Computed values

At the RPBE level, a single Pd adatom on θ-TaN(0001), with a full layer of NH in the places of the next N (unreacted with the surface) (remark: the same calculation in r2SCAN+rVV10 missed its lab check; an idealized termination) shows an E$_{b}$ = E$_{slab}$ + E$_{atom}$ − E$_{slab}$+atom of 0.34 eV. According to harmonic transition-state theory on rev-vdW-DF2, loss of one H from BH$_{2}$OC(CH$_{3}$)(CHC(CH$_{3}$)(O))* to form BHOC(CH$_{3}$)(CHC(CH$_{3}$)(O))* and H* on rhodium (211) (remark: this method missed its lab check on barriers; a lower, chelated state may have been missed) has a log10(k$_{1}$/s⁻¹), forward step, T = 200 °C of 10.4, a log10(k$_{1}$/s⁻¹), forward step, T = 300 °C of 10.9 and a log10(k$_{1}$/s⁻¹), forward step, T = 400 °C of 11.2. According to PBEsol, Co diffusion along the Σ13 (431)[-111] symmetric tilt grain boundary in fcc Cu (remark: the same calculation in r2SCAN missed its lab check) has a Co_Cu–V_Cu pair migration barrier along [$\bar{1}$11] of 1.31 eV and a Co_Cu–V_Cu pair migration barrier along [2$\bar{5}$7] of 1.31 eV. At the HSE06 level, a Zn-site vacancy adjacent to Na on the Zn site in sphalerite (ZnS) (in its lowest form at each charge) (remark: not checked against measurements) shows a relaxation volume in charge state -1 with the Fermi level at the valence band maximum of 4.8 Å3, a relaxation volume ΔV$_{rel}$ of the -1 charge state, Fermi energy at the conduction band edge of -5.3 Å3, a minimum dE_f/dε over defect orientations for biaxial tensile strain in the (001) plane, q = -1, E$_{F}$ at the VBM of -67 meV/%, a maximum dE_f/dε over defect orientations for biaxial tensile strain in the (001) plane, q = -1, E$_{F}$ at the VBM of 79 meV/%, a strain derivative of the defect formation energy for uniaxial stress along [110] (tensile strain positive), charge state -1, E$_{F}$ at the VBM, minimum over defect orientations of -40 meV/% and a max. dE_f/dε over orientations (uniaxial stress ∥ [110], tensile ε > 0, q = -1, E$_{F}$ = E$_{VBM}$) of 87 meV/%. At the PBEsol ΔSCF on r²SCAN+rVV10 geometries level, a surface O atom (bonded to 3 Hf, and to Al of the adsorbate; 1.6 Å below the adsorbate-free surface's top heavy atom) beside the adsorbed product of the step O-H* + O-AlMe(OiPr)* → (O)2Al(OiPr)* + CH4 (earlier: AlMe2(OiPr) monomer binds at O-H and loses Me as CH4) on hydroxylated monoclinic HfO2(-111), with 2.3 terminal OH and 2.3 bridging OH per nm² (coverage 0.76 per nm²) (remark: its lab check passed, but had no case like this; the product may have lower forms) shows a BE(O 1s) relative to E$_{vac}$ of the surface prior to adsorption (single-line experimental calibration) of 535.49 eV and a binding energy offset of the oxygen 1s photoemission peak from the substrate's own peak of 0.14 eV. At the RPBE//r²SCAN+rVV10 level, the reaction H2O(g) + C2H5* → OH* + C2H6(g) (exchange with a surface group; the molecule's H atom bonds to the surface group's C atom, and the rest of the molecule stays on the surface) at a surface Ga atom on otherwise clean GaN(11-20) (a neighbouring N bears H, 1.14 nm² cell) (remark: not checked against measurements) shows an energy of adsorption before reaction, with negative values for bound states of -0.95 eV, a reaction energy after desorption of the gaseous product, relative to the separated reactants of -0.38 eV, a reaction energy ΔE, separated reactants → separated products, at the most favorable site found of -1.06 eV, an E(adsorbed products) − E(separated reactants), before desorption of -0.20 eV and a desorption energy of the gas-phase product of -0.18 eV. According to r²SCAN, polar o-ZrO$_{2}$ with 6.25% of the cations replaced by Nd and 1.56% of the O sites left vacant as compensation (clamped to the polar phase's (111) plane at +2% biaxial strain, in its own lowest orientation, one quasi-random Zr30Nd2O63 cell) (remark: not checked against measurements) has a shortest pseudocubic lattice parameter of 5.140 Å, a middle pseudocubic lattice parameter of 5.166 Å and a max(a$_{pc}$, b$_{pc}$, c$_{pc}$) of 5.353 Å. At the HSE06 ΔSCF level, an O atom (bonded to 4 Hf at 2.11 to 2.31 Å; 0.2 Å from the defect's centre; 2.9 Å into the amorphous HfO2 from the SiO2/HfO2 interface nearest the channel's upper face) at an O vacancy (charge +2; 2.9 Å into the amorphous HfO2 from the SiO2/HfO2 interface nearest the channel's upper face) in a stack of HfO$_{2}$ on Si(110) with an interfacial SiO$_{2}$ layer (remark: atoms' shifts narrowly missed their lab check; one small model of the interface; atoms move off their sites; the defect has rebonded away from its first site; includes this model's interface dipole) shows an O 1s XPS chemical shift from the mean line inside the amorphous SiO$_{2}$ on the top face of the channel in the defect-free stack of -0.49 eV. At the r²SCAN level, an O atom (bonded to 3 Ga; 3.94 Å from the defect) at interstitial H (charge -1; as a hydroxyl; nearest metals Ga at 2.4 Å, Ga at 2.6 Å, Ga at 3.0 Å, Ga at 3.4 Å and Ga at 3.4 Å) in amorphous Ga$_{2}$O$_{3}$ (remark: such values missed their lab check; a learned potential made the glass; metals trap two of the electrons; includes a lasting rearrangement of the glass) shows a NQCC C_Q for ¹⁷O of 6.74 MHz and an asymmetry parameter of the nuclear quadrupole interaction of 0.33. According to r²SCAN+rVV10, a single C adatom on bare InAs(110) (remark: not checked against measurements; a lower site may have been missed; one such structure, met by chance) has an adsorption energy referenced to the free atom, for the incorporated or reconstructed state of -4.183 eV. At the r²SCAN level, an O atom (bonded to 2 Ga and 1 Zn; 3.69 Å from the defect) at an O vacancy holding two H (charge +2; as one H on metal and a hydroxyl; the missing O was bonded to 1 In, 1 Ga and 1 Zn; nearest metals Ga at 2.0 Å, In at 2.2 Å, Zn at 2.2 Å, Ga at 3.2 Å and Ga at 3.8 Å) in amorphous In-Ga-Zn oxide (In:Ga:Zn = 1:4:1) (remark: such values missed their lab check; a learned potential made the glass) shows a NQCC C_Q for ¹⁷O of 4.43 MHz and an asymmetry parameter of the nuclear quadrupole interaction of 0.87. According to RPBE, a Ga dangling bond (back-bonds to two As and one O) near Al$_{2}$O$_{3}$ on In$_{0.5}$Ga$_{0.5}$As(001) with a cation-terminated surface (0.5 Å into the In0.5Ga0.5As from interface 2, the lower cation-terminated (001) face of In0.5Ga0.5As against Al2O3, total charge 0, reaction: Ga-F + H2O → Ga-OH + HF) (remark: one path at one site in one model; an end point may not be fully relaxed; more than one step, with one saddle converged; not checked against measurements) has a TS energy vs. isolated neutral passivated site + H$_{2}$O(g) of 1.29 eV. At the transition-state theory on RPBE with r²SCAN+rVV10's prefactor level, one Cu adatom at the A step of Ag(111), the step with a square microfacet (remark: the same calculation in r2SCAN+rVV10 missed its lab check on barriers) shows a hopping rate per path for step descent at 25 °C of 1.4e+06 s⁻¹, a hopping rate per path for step descent at 100 °C of 2.5e+07 s⁻¹, a hopping rate per path for step descent at 250 °C of 6.5e+08 s⁻¹ and a hopping rate per path for step descent at 400 °C of 4e+09 s⁻¹. According to HSE06 ΔSCF on HSE06+D3(BJ) geometries, an O atom (bonded to 4 Hf at 2.06 to 2.44 Å; 4.2 Å from the defect's centre; 4.1 Å into the amorphous HfO2 from the other interface) at an O vacancy (charge +2; 6.2 Å into the amorphous HfO2 from the interface) in a stack of amorphous HfO2 on monolayer WS2 (remark: atoms' shifts narrowly missed their lab check; one small model of the interface; includes a wider rearrangement of the stack) has an O 1s core-level shift relative to the same atom in the defect-free structure of 0.90 eV. At the r²SCAN on r²SCAN+rVV10 geometries level, a surface O atom (bonded to 3 La, and to Hf of the adsorbate; 0.5 Å above the adsorbate-free surface's top heavy atom) beside intact adsorbed HfCp(NMe2)3 on bare hexagonal La2O3(0001) (coverage 0.83 per nm²) (remark: a little less sure, as it converged slowly) shows a Bader charge on O in the core-hole state, including the charge of the hole of -0.83 e. According to r²SCAN, interstitial Cr in a-SiCN:H with 39 at.% H (charge 0, mean over cells' lowest sites) (remark: the glass is a bond-switching model) has a Cr Bader charge of 1.03 e and a total spin magnetic moment of 4 μ_B. According to r²SCAN+rVV10 on rev-vdW-DF2 geometries, an ordered monolayer of the amine C6H7N (R-NH2 → RNH2*, R = phenyl) on bare Mo(110) (remark: not checked against measurements; a small difference, which magnifies errors) has a ΔE per added molecule (4.09 → 4.77 molecules/nm², ΔE < 0 favorable) of 0.4 eV. According to r²SCAN, Rh on the B site in hafnium boride HfB$_{2}$ in P6/mmm has a net Bader charge of rhodium of -1.50 e, a μ(Rh) of 0 μ_B, a V$_{rel}$ of 16.4 Å3, a d$_{min}$(Rh-B) of 2.01 Å and a d$_{min}$(Rh-Hf) of 2.59 Å. According to rev-vdW-DF2 on r²SCAN+rVV10 geometries, the reaction P=O + HCl → P(Cl)-OH of one molecule with one P=O bond in B- and P-doped silica glass with B:P:Si = 3:2:14 (simulated as Si$_{28}$B$_{6}$P$_{4}$O$_{75}$) (mean over 2 typical bonds) (remark: barely checked against measurements; the glass is a bond-switching model; probably about 0.2 eV too low, to judge by coupled cluster on molecules; many such bonds gave no path; the molecule may have easier ways to react; at some sites it includes a lasting rearrangement of the glass) has a TS energy (relative to the isolated molecule and bare glass) of 0.90 eV. At the HSE06 on r²SCAN geometries level, an O atom (bonded to 4 In at 2.19 to 2.39 Å) in amorphous In-Zn-O with In:Zn = 2:1 (defect-free, quenched sample 3) (remark: such values missed their lab check; a learned potential made the glass) shows a NQCC C_Q for ¹⁷O of -3.17 MHz. According to HSE06-D3(BJ) on r²SCAN+rVV10 geometries, one sulfur atom on suspended defect-free monolayer 1H-MoS$_{2}$ (remark: barely checked against measurements) has an E(host) + E(free atom) − E(host + atom) at the lowest-energy site of 2.08 eV. According to ωB97M-V//ωB97X-D3(BJ), gaseous GeH2(hmds) (name: (bis(trimethylsilyl)amido)dihydridogermanium) (remark: not checked against measurements) has an IE_ad of 6.23 eV. According to transition-state theory on r²SCAN+rVV10, one F atom on suspended graphene with a hexagonal hexavacancy whose 6 edge carbons are substituted with O (remark: not checked against measurements; an electronic state is unsure; rough, by a factor of ten or more; no tunnelling) has a log10 of the rate constant in s⁻¹ for crossing the barrier through the sheet from the landing site at 25 °C of -16.5, a log10 of the pre-exponential factor in s⁻¹ for permeation through the sheet starting where the guest lands, 25 °C of 13.8, a log10 of the rate constant in s⁻¹ for crossing the barrier through the sheet from the landing site at 400 °C of 0.2 and a log10 of the pre-exponential factor in s⁻¹ for permeation through the sheet starting where the guest lands, 400 °C of 13.6. According to r²SCAN+rVV10, a bilayer of GaSe-type GaInSe2 (Se-Ga-In-Se from the bottom) on ZrSe2 in AbC BaaB stacking (sites lettered from the bottom, anions in capitals, strained to a common lattice) (remark: not checked against measurements) has an energy relative to AbC AccA stacking of 13.19 meV per unit cell, a van der Waals gap (distance between facing atomic planes) of 3.239 Å, a dipole potential step (upper vacuum relative to lower vacuum) of -318.2 mV, an interlayer shear mode of rigid layers of 11.5 cm^-1, an ω$_{LBM}$ (rigid layers) of 26.1 cm^-1 and a bottom-to-top interlayer electron transfer Δn of 0.62 ×10¹² cm⁻². According to HSE06 on r²SCAN geometries, an In atom (bonded to 5 O and 1 H; to 6 O without the defect; 2.09 Å from the defect) at an O vacancy holding one H (charge +1; as H on metal; the missing O was bonded to 2 In and 1 Ga; nearest metals Ga at 1.9 Å, In at 2.3 Å, In at 2.6 Å, In at 3.2 Å and In at 3.4 Å) in amorphous In-Ga-O with In:Ga = 2:1 (remark: such values missed their lab check, which had only other elements; a learned potential made the glass) has a C_Q(¹¹⁵In) of 220 MHz. According to rev-vdW-DF2, the band of the Si-O stretch of OH bonded to Si (mixed with the bend of OH bonded to Si; the lower in wavenumber of 2 such; one mode per cell) at the reacting site after the step O-HfCl2(OH)* + H2O → O-HfCl(OH)2* + HCl (earlier: HfCl4 binds at O-H and loses Cl as HCl, then H2O replaces the grafted group's Cl with OH, releasing HCl) on OH-terminated α-cristobalite SiO$_{2}$(101) with 4.9 single Si-OH groups per nm² (1.6 nm² cell) (remark: not checked against measurements; the product may have lower forms) has an IR intensity per cell with the field normal to the surface of 50 km/mol. At the r²SCAN+rVV10 level, a Cl atom (bonded to Al; accepting 2 H bonds from N) of intact adsorbed AlMe2Cl on (NH$_{2}$ + H)/AlN(10$\bar{1}$0) (one Al-NH$_{2}$ bond per top Al, one N-H bond per top N) (coverage 1.08 per nm²) shows a Cl–Al bond length of 2.22 Å, a shortest H-bond length H···A (accepted from N) of 2.35 Å and a height relative to the topmost heavy atom of the surface before adsorption of 1.3 Å. According to HISS, a Si dangling bond (backed by one Ge, one O and one Si) with As in place of the Si near the interface of HfO2/SiO2 on Si0.5Ge0.5(001) strained to Si (0.6 Å into the Si0.5Ge0.5 from interface 1, the upper (001) face of Si0.5Ge0.5 against SiO2) (remark: one site in one model; shallow levels aren't counted) has an equilibrium defect charge state across the full band gap of Si$_{0.5}$Ge$_{0.5}$ of 0.00 e. At the DD-PBE0 on HSE06 geometries level, P on Ge's site next to P on Si's site in zinc-blende SiGe in F-43m (an ordered alloy, charge +1, spin 1/2, about C3v symmetry, nucleus: Ge with 1 P at 2.38 Å and 3 Si at 2.39 to 2.41 Å, 2.38 Å from the atom with the most spin, mean of 3 alike) shows a site spin magnetisation (Voronoi-cell integration) of 0.025 electrons. According to ωB97M-V/SMD//B3LYP-D4, the sixth transition state in the aqueous cleavage of the Si-N bond of Si(OSiH3)(NH2)2-NHSiH3 (a cluster model of silicon oxynitride) by water (helped by NH3) (3 further explicit waters, etchant at 1 mol/L, associative path; at this point: Si-N breaks) has a bond order (Wiberg) of the Si–N linkage to the departing fragment of 0.20, a central Si atomic charge (IAO) of 1.77 e and an IAO charge on the leaving N of -0.97 e. At the rev-vdW-DF2 on r²SCAN+rVV10 geometries level, the reaction Si-C + CH3OH → Si-OCH3 + H-C of one molecule with one Si-C bond in H-free a-SiO_xC_y with 9 at.% C (cell composition Si$_{42}$C$_{10}$O$_{64}$) (at one 1.95 Å bond picked as typical, with the attacked Si bonded to 2 O and 2 C, and the leaving C to 4 Si at angles of 96°, 103° and 127° to the bond) (remark: not checked against measurements; the glass is a bond-switching model) shows an encounter complex energy relative to the infinitely separated molecule and glass of -0.59 eV. According to r²SCAN+rVV10, the reaction AlCl3 → AlCl2* + Cl* (dissociative adsorption) on clean TiN(100) (1.16 nm² cell) (remark: this method missed its lab check on barriers; its electronic state is in doubt) has an energy barrier measured from the adsorbed state of 1.19 eV.